orthorhombic magnesium silicon nitride, (010) slab, film 12.9 angstroms in thickness
functional: rev-vdW-DF2
computed bandgap: 2.95 eV
expt.: bulk MgSiN2 (Pna21): band gap = 5.6 eV (X-ray emission and absorption)

tetragonal Li2TiGeO5 (P4/nmm)
functional: GGA-PBE
computed bandgap: 3.61 eV

monoclinic Sc2SbAsSe4Te2 (Pm)
functional: LDA
electron effective mass m*: 0.48 m_0

chromium(II) telluride (CrTe), thin (10-10)-oriented layer, approximately 10 Å thick, with S on the outermost Te sites
functional: HSE06
computed bandgap: 0.00 eV